DFT results

Q: What does RPBE give for a lone rhodium adatom at a B step on Rh(111) whose edge has nickel in every second site (remark: the same calculation in r2SCAN+rVV10 missed its lab check on metal adatoms; functionals disagree on its spin; the slab's magnetism may be an artefact; the added element's arrangement is assumed)?
A: The adsorption energy at the step's foot, from the free atom (negative if bound) is -4.379 eV.

Task: estimate the r²SCAN+rVV10 result for an isolated Ir adatom at an Ge-alloyed A-type step edge on Ir(111) (Ge in alternate edge sites) (remark: this method missed its lab check on metal adatoms; the adatom is metastable, as it's lower once it enters or rearranges the surface; the added element's arrangement is assumed).
Answer: adsorption energy at the step's foot, from the free atom (negative if bound) -6.849 eV